- Y-Ni-Al compound Y<sub>5</sub>Ni<sub>2</sub>Al<sub>3</sub> (Cmcm): r2SCAN ħω_p (r²SCAN) 1.99 eV, r2SCAN resistivity of a square wire of width 8 nm at room temperature 138.9 uOhm cm, phonon-limited resistivity at 77 K from the Ziman formula (r2SCAN) 22.44 uOhm cm, Drude relaxation time at room temperature 9.55 fs, r2SCAN relative temperature coefficient of the electron-phonon resistivity, d(ln ρ)/dT, at room temperature 0.358 % per K, ratio of the largest to the smallest principal resistivity calculated with r2SCAN 1.65
- Ba-Zn compound Ba<sub>3</sub>Zn<sub>4</sub> (Cmcm): r2SCAN ΔE<sub>f</sub> -0.2 eV per atom
- YThAs2 (R-3m): r2SCAN ω<sub>log</sub> (r2SCAN) 15.6 meV, λ⟨ω²⟩ (r2SCAN) 76 meV², B<sub>c</sub>(0 K) 0 mT
- Rh3Cu2Sb (P-62m): r2SCAN modulus of rigidity 80 GPa, Young's modulus 213 GPa